At the r2SCAN-D4//ωB97X-D3(BJ) level, gaseous Ir(N(CH3)2)Cl2 (remark: strong spin-orbit coupling is left out) shows a spin-state energy of the triplet with respect to the singlet of 20.9 kJ/mol.
At the ωB97M-V//ωB97X-D3(BJ) level, gaseous Rh(OOH)Cl2 (remark: a ground state's spin is unsure) shows a spin-state energy of the triplet with respect to the singlet of 19.8 kJ/mol.
At the PBE0-D3(BJ)//ωB97X-D3(BJ) level, gaseous RuCl3F (remark: a ground state's spin is unsure) shows a spin-state energy of the triplet with respect to the singlet of 8.1 kJ/mol and an energy of the quintet relative to the singlet of -6.2 kJ/mol.